Simulation summary

Compound; Space group; System; Functional; Lowest zone-centre optic mode frequency (negative when imaginary) [1/cm]
ZrGa2-type TiAl2; -; +4.5% shear, axes [100] and [001]; EAM (force field); 199.7
ZnCd3Te4; P3m1; -; r2SCAN+D3(BJ)-ATM; 23.75
Ti2CoAl8; P4/mmm; -; EAM (force field); 70.68
cadmium(II) selenide; Fm-3m; -1.2% (110) biaxial strain; r2SCAN; 89.32
magnesium silver lead sulfide (MgAg2PbS4); P-42m; -; PBEsol; 19.68
cobalt platinum nitride (Co3PtN); Pm-3m; -; HSE06; 144.0
Nb-Ru compound Nb5Ru; Cmmm; -; r2SCAN; 117.4
Ga2AlB2P5; Cm; -; r2SCAN; 97.47
PtIn2; Fm-3m; +4.5% shear strain between [110] and [001]; SevenNet-l3i5 (machine-learned potential); 107.7
AgCuIn2S2Te2; C2; -; r2SCAN; 36.66
Hf-Zn-In compound Hf3Zn2In; P4/mmm; -0.5% [001] uniaxial strain; PBEsol; 63.63
Ga2BiSbO8; Immm; using the Al2BiSbO8 cell parameters; PBEsol; 44.90
LaSc2NC2; P-3m1; -; PBEsol; 114.1
InGa6N4Sb3; Cm; -; r2SCAN; 37.19
Ti2InC MAX phase; -; -; PBEsol; 67.45
Ga2GeTe4; C2/m; -; MACE-MPA-0 (machine-learned potential); 22.22